{"compound": "LaGa3Ge", "space_group": "Cmcm", "method": "r2SCAN", "density of states at the Fermi energy [per eV per atom]": 0.36}